Calculated properties

YHfCoNi [Pmc21], +2.4% uniaxial strain along [100] / GGA-PBE / volume: 17.8 Å³ per atom
Re2MoO9 [P4/mmm, No. 123] / PET-OMat-S (machine-learned potential) / VRH shear modulus G: 124.3 GPa / VRH-averaged elastic modulus E: 314.5 GPa / elastic modulus C11: 577.6 GPa / elastic modulus C12: 44.76 GPa / elastic modulus C13: 49.81 GPa / elastic modulus C33: 561.5 GPa